{"formula": "molybdenum disilicide", "sg": "No. 139", "case": "free-standing [110] nanowire (d = 0.82 nm), 18 atoms per repeat, as Mo6Si12", "xc": "PBEsol on rescaled r²SCAN geometries", "remark": "functionals differ widely on its moments; its moments gain little, and may vanish with more k-points", "Fermi-level DOS per atom [states/(eV atom)]": 0.658}
{"formula": "clean TiN(100) vs. amorphous Si₃N₄ (4.3 NH₂/nm², 4.3 NH/nm²)", "case": "initial uptake of (1-ethyl-1,4-cyclohexadiene)(ethylbenzene)ruthenium with no inhibitor, precursor at 10 Pa", "xc": "transition-state theory on optB88-vdW//r²SCAN+rVV10 (no better than guessing on published processes)", "remark": "r2SCAN+rVV10 missed its lab check on sticking probabilities; first steps on ideal surfaces, not a film's selectivity; one patch of a glass that a learned potential made; the limits are for a further step that takes 1 s or no time; the slab has a lower form; this approach missed its lab check on selectivity; uptake on Si3N4 is rough; uptake on TiN(100) may be too low", "lower bound on log10 of the TiN(100):Si₃N₄ uptake-rate ratio at 150 °C": 5.9, "lower bound on log10 of the TiN(100):Si₃N₄ uptake-rate ratio at 250 °C": 5.0, "lower bound on log10 of the TiN(100):Si₃N₄ uptake-rate ratio at 350 °C": 4.4, "upper end of the estimated range of log10 of the TiN(100)-to-Si₃N₄ uptake rate ratio at 150 °C": 18.2, "upper end of the estimated range of log10 of the TiN(100)-to-Si₃N₄ uptake rate ratio at 250 °C": 8.8, "upper end of the estimated range of log10 of the TiN(100)-to-Si₃N₄ uptake rate ratio at 350 °C": 6.5}